{"formula": "tetragonal Sc3BC3", "sg": "#123", "xc": "r2SCAN", "calculated energy band gap [eV]": 0.00}
{"formula": "cubic CaZn2La", "sg": "#225", "xc": "HSE06", "calculated energy band gap [eV]": 0.00}